Simulation summary

FeNiZn2 intermetallic [P4/mmm, #123], (110)-oriented surface, 3.7 Å slab by LDA (remark: doubtful: it includes the strain energy of another functional's geometry) -> surface energy σ 2.49 J m-2
Fe2Co3 intermetallic, film with its surfaces parallel to the (0001) planes, approx. thickness: 10 Å, orientation: {111} (parent cubic basis), substitution: Mn for outermost Fe by PBEsol (remark: doubtful) -> average nearest-neighbor distance 2.382 Å, geometric thickness (center to center of the outermost atoms) 7.802 Å, nearest-neighbour distance from a substitution site to the rest of the slab 2.364 Å
Cd5Zn2Se2Te5 [R3m, #160], S substituting for Te (S_Te) (site 1 of 5), sublattice concentration 1/15 by PBEsol -> theoretical largest gap near EF 0.237 eV, theoretical E_LUMO − E_HOMO 0.237 eV
rhombohedral tetracesium lead hexabromide, Bi substituting for Pb (Bi_Pb), sublattice concentration 1/4 by r2SCAN -> a 13.79 Å, unit-cell parameter c 17.55 Å, mean dopant-site bond length (CN = 6) 3.078 Å, volumetric strain based on volume per atom 0.074 %
Ti6N2O [P-31m, #162], (10-10)-oriented surface, 13.4 Å slab by HSE06 (remark: doubtful: it includes the strain energy of another functional's geometry) -> surface energy σ 2.84 J m-2
Mg3CdZn2S6 [Cm] by HSE06 -> theoretical energy band gap 3.06 eV
TaVMo intermetallic [Imma, #74] by r2SCAN -> ρ 11.40 g/cm3, average nearest-neighbor distance 2.709 Å, a 5.133 Å, lattice parameter b 5.142 Å, unit-cell parameter c 7.236 Å, average distance from V to its 6 nearest neighbors 2.566 Å
Sc6Al2O (scandium aluminum oxide) [Fm-3m, #225], N substituting for O (N_O), sublattice concentration 1/4 by r2SCAN+rVV10 -> substitutional energy 1.97 eV
In2TiF6 [C2/m], (010) surface, 11.3 Å film by HSE06 -> theoretical energy band gap 2.24 eV
Ge2OF4 [Cc, #9] by rVV10 -> theoretical largest gap near EF 3.463 eV, theoretical E_LUMO − E_HOMO 3.463 eV
Hf2Sn3S9Se [Cm, #8], 2D sheet, 2-layer stack by HSEsol -> CBM depth below vacuum 5.22 eV
MgVI4 (magnesium vanadium iodide), neutral I monovacancy (v_I) (next to 1 Mg and 2 V) in a sheet, 36-atom supercell, referenced to the pure elements by PBEsol -> formation energy 3.18 eV
Ba2CdAsBi [Cmc21, #36], (110)-oriented surface, 4.6 Å slab by HISS -> theoretical energy band gap 1.33 eV
CaCu4Zn2 intermetallic [I4/mmm, #139] by SOGGA (remark: doubtful: it includes the strain energy of another functional's geometry) -> E_form -0.09 eV atom⁻¹
RhAu8 intermetallic [I4/mmm, #139], (001)-oriented surface, 6.1 Å slab by HSE06 -> work function 5.16 eV
GeSiC [Cm, #8], neutral Si monovacancy (V_Si) (next to 1 C), 36-atom supercell by r2SCAN -> N(E) within ~0.4 eV of EF 0.155 states/eV per atom